DFT results

PBEsol predicts that ordered Cd0.5Hg0.5Se0.5Te0.5 (Pm) (under uniaxial strain of +1.6% in the [001] direction) has a wavenumber of the lowest-lying optical phonon at the Brillouin zone centre (negative if imaginary) of 22.04 1/cm.
r²SCAN gives ZnTe (zinc telluride) (P6422) (sheared by +6.75% between the [0001] and [1-100] axes) an E_strained − E_unstrained of 11.67 meV/atom and a tangential stress of 2.125 GPa.
SevenNet-0 (machine-learned potential) gives B2BaCdO6Sr (Cm) an incompressibility of 75 GPa.
HSE12 gives CuPd2Sn4 (R-3m) (-1.6% isotropic strain within the (10-10) plane) an average volume per atom of 20.4 Å^3/atom.
rev-vdW-DF2 predicts that LaSiTi (P4/nmm) has a density of states within about 0.2 eV of the Fermi energy of 1.267 states/eV per atom.
HSE06 gives V2Co3Ni (Cmmm) a wavenumber of the lowest-lying optical phonon at the Brillouin zone centre (negative if imaginary) of 103.0 1/cm.
HSE06 predicts that Mn2Ga2Ge (P-3m1) has a computed E_gap of 0.00 eV.
r²SCAN gives Mg3ZnO4 (P4/mmm) an a-axis lattice constant of 2.984 Å, a lattice constant c of 8.430 Å, a crystal density of 4.476 g/cc and a ⟨dNN⟩ of 2.098 Å.
HSE06 predicts that Cd4Pb2SSe5 (P3m1) has a computed lowest direct bandgap of 1.968 eV.
r²SCAN predicts that BrClCsCu (Cmcm) has an a-axis lattice constant of 4.272 Å, a b of 15.39 Å, a lattice constant c of 7.406 Å, a crystal density of 4.254 g/cc, a ⟨dNN⟩ of 2.663 Å and an average distance from Br to its 2 nearest neighbors of 2.466 Å.
r²SCAN+D3(BJ)-ATM gives BiGaO3 (Cm) (at 3 GPa) a computed lowest direct bandgap of 3.332 eV.
PBEsol predicts that BiInO2Y6 (Fm-3m) (under uniaxial strain of +0.5% in the [110] direction) has a wavenumber of the lowest-lying optical phonon at the Brillouin zone centre (negative if imaginary) of 66.98 1/cm.
WC predicts that GeInMn2 (P4/mmm) has a density of states within about 0.2 eV of the Fermi energy of 0.596 states/eV per atom, a mean Fermi speed of 3.078 10⁵ m/s, a spin polarisation near the Fermi level of -19.01 % and a maximum local spin moment of 1.907 Bohr magnetons.
PBEsol gives BiInSe3 (P21/m) a ΔEf of -0.42 eV/atom.
PBEsol gives MoTa4 (R-3m) an incompressibility of 221 GPa.
PBEsol gives cubic potassium metatantalate (under uniaxial strain of -1% in the [111] direction) (remark: without LO-TO splitting) a highest phonon wavenumber at q = 0 (without LO–TO splitting) of 537 1/cm. As measured, unstrained KTaO3 (cubic perovskite, Pm-3m) has a highest zone-centre phonon of 838 cm⁻¹ (232 K, infrared reflectance).
PET-OMAD-S (machine-learned potential) predicts that As3Ga5In2P4 (Cm) (remark: without LO-TO splitting) has a highest phonon wavenumber at q = 0 (without LO–TO splitting) of 354 1/cm.
mBEEF gives CGeSi3 (R3m) a density of states within about 0.2 eV of the Fermi energy of 0.078 states/eV per atom.
PBEsol predicts that CGe3Si3Sn (P3m1) has a ΔEf of 0.22 eV/atom.
HSE06 gives CsLiS (P63/mmc) a computed E_gap of 3.35 eV.
HSE06 gives CuKTe (P63/mmc) a computed lowest direct bandgap of 1.671 eV.
r²SCAN gives C4Ge3Ti (P3m1) (lattice fixed to that of TiSi3C4) a ⟨dNN⟩ of 1.916 Å and a mean distance between the germanium site and the 4 closest atoms of 1.915 Å.
HISS predicts that GeInN2Ti4 (P-6m2) has a computed E_gap of 0.00 eV.
PET-MAD-S 1.6 (machine-learned potential) gives sphalerite (zinc monosulfide) (under uniaxial strain of -1% in the [001] direction) an E_strained − E_unstrained of 0.296 meV/atom and a σ_uniaxial (tensile > 0) of -0.518 GPa.
PBEsol gives CGe3NbSi3 (Pmm2) a density of states within about 0.2 eV of the Fermi energy of 0.480 states/eV per atom.
PBEsol gives MgAs2 (I4122) (+1.8% shear strain between [110] and [001]) (remark: without LO-TO splitting) a highest phonon wavenumber at q = 0 (without LO–TO splitting) of 296 1/cm.
PBEsol gives RbRhS2 (R3m) an average volume per atom of 20.5 Å^3/atom.
HSE06 gives Ba3Ca4O7 (Immm) (lattice fixed to that of Ba3Sr4O7) a computed E_gap of 3.83 eV.
PBEsol predicts that CuRu2Zn (P4mm) has a crystal density of 10.67 g/cc, a ⟨dNN⟩ of 2.528 Å, an a-axis lattice constant of 2.741 Å, a lattice constant c of 6.858 Å and a mean distance between the ruthenium site and the 12 closest atoms of 2.646 Å.
r²SCAN gives La6BiO12 (R-3) a ΔEf of -3.12 eV/atom.
PBEsol+D3(BJ) gives Cu2HgSe2SnTe2 (Fmm2) (remark: doubtful: it includes the strain energy of another functional's geometry) a ΔEf of -0.08 eV/atom.
PET-OMAD-S (machine-learned potential) predicts that Nb2Co (I4/mcm) (+1.5% biaxial strain in the (110) plane) has an E_strained − E_unstrained of 3.117 meV/atom and a mean in-plane stress σ∥ (positive = tensile) of 2.191 GPa.